Computed values

crystal & system & theory & remark & shortest Zn-O bond distance [Å] & longest Zn–O bond length [Å] & d_Zn-F [Å] & bond length between surface Zn and adsorbate F [Å] \\
\hline
fluorinated ZnO(10$\bar{1}$0) (wurtzite) with F at 11.9 per nm² & surface Zn atom (bonded to 2 O and F, and to F of the adsorbate; 2.7 Å below the adsorbate-free surface's top heavy atom) beside reacted F2 (split into 2 × F (on Zn)), θ = 0.75 nm⁻² & r²SCAN+rVV10 & the surface is metastable, as it has a lower form; other products may be lower & 1.92 & 1.95 & 2.04 & 2.04 \\